dried a-SiO2 substrate with strained Si exposed at the surface and free OH at 1.4 groups/nm², reaction PCl3 → PCl2* + Cl* (opening one of the surface's Si-O bonds), surface cell area 1.45 nm², p = 10 Pa by transition-state theory on optB88-vdW//r2SCAN+rVV10 (remark: r2SCAN+rVV10 missed its lab check on sticking probabilities; one patch of a glass that a learned potential made; the product can fall back, so it assumes a further step that takes 1 s; the slab has a lower form) -> log10 of the net rate per site in s⁻¹, ignoring competing reactions (150 °C) 0.2, log10 of the net rate per site in s⁻¹, ignoring competing reactions (250 °C) 0.0, log10 of the net rate per site in s⁻¹, ignoring competing reactions (350 °C) -1.5, log10 of the net rate per site in s⁻¹, ignoring competing reactions (450 °C) -3.2